DFT results

Within HSE06 hybrid DFT, As4 Ga3 In2 P1 (space group Imm2) is found to have a computed VBM–CBM gap of 0.9 eV. Within r2SCAN meta-GGA, Au6 Ca1 Ga2 (space group P-31m) is found to have an a-axis length of 5.663 angstrom and a unit cell dimension c of 6.927 angstrom. Hf1 In4 N8 Zr3 (space group I4mm) was studied in HSE06 hybrid DFT, where its D(E) averaged from about 0.4 eV below to about 0.4 eV above E_F equals 0.140 states/eV per atom. A N dopant on an O site (NO) in F1 H1 Mg1 O1 (space group Pnma) (site fraction 1/8) was studied in LAK, where its net μ_spin per cell equals 1 μ_B and its largest local magnetic moment (spin contribution) equals 0.603 μ_B. In1 S2 Sb3 Te4 (space group P1) was studied in vdW-DF (remark: doubtful: it includes the strain energy of another functional's geometry), where its ΔE_f equals -0.2 eV/atom. Within HSE06 hybrid DFT, an O dopant on a N site (ON) in C1 Hf2 N1 Zr2 (space group Cmmm) (site fraction 1/4) is found to have a D(E) averaged from about 0.4 eV below to about 0.4 eV above E_F of 0.369 states/eV per atom. Within SCAN+rVV10, a neutral Ge antisite on the Al site (GeAl) (next to 11 Al and 1 Ge) in Al8 Ge1 (space group I4/mmm) (supercell size: 27 atoms) (remark: doubtful) is found to have a D(E) averaged from about 0.4 eV below to about 0.4 eV above E_F of 0.418 states/eV per atom. Within GAM, the F6 K1 P1(11-20) surface (space group R-3) (thickness t = 3.7 Å) is found to have a computed E_g (direct) of 7.466 eV. A La dopant on an Y site (LaY) in Rh1 Y1 Zn4 (space group F-43m) (site fraction 1/4) was studied in DFT (PBEsol), where its ΔE_sub equals 0.9 eV. Within HISS, the Al1 As1 Ga1 Sb1(010) surface (space group Pmm2) (thickness t = 10.5 Å) (remark: doubtful: it includes the strain energy of another functional's geometry) is found to have a γ_surf of 0.7 J/m². the Ga1 Pd2 Sr2(100) surface (space group Fdd2) (thickness t = 7.6 Å) was studied in HSE06 hybrid DFT, where its D(E) averaged from about 0.2 eV below to about 0.2 eV above E_F equals 0.615 states/eV per atom. A neutral Ta vacancy defect (VTa) in Mo2 Ta2 W3 (space group C2/m) (28-atom supercell, elemental reference states) was studied in r2SCAN meta-GGA, where its formation energy E_f equals 3.9 eV. A neutral Cu interstitial defect (Cu_{i}) in La6 O12 Zr1 (space group R-3) (38-atom supercell, elemental reference states) was studied in DFT-LDA (remark: doubtful: it includes the strain energy of another functional's geometry), where its formation energy E_f equals -1.7 eV. Within r2SCAN meta-GGA, Fe3 La1 O9 Sr2 (space group P-3m1) is found to have an a-axis length of 5.444 angstrom and a unit cell dimension c of 6.664 angstrom. Within HSE06 hybrid DFT, a Ga dopant on a Cd site (GaCd) in alpha-UCdO4 (site fraction 1/4) is found to have a computed largest energy gap near the Fermi level of 2.333 eV, a computed gap between the highest occupied and lowest unoccupied levels of 0.000 eV, a net μ_spin per cell of 1 μ_B and a largest local magnetic moment (spin contribution) of 0.336 μ_B. The (110) surface of TiNb2Cu (space group P4mm) (6.9 Å film) was studied in r2SCAN meta-GGA, where its D(E) averaged from about 0.2 eV below to about 0.2 eV above E_F equals 0.996 states/eV per atom.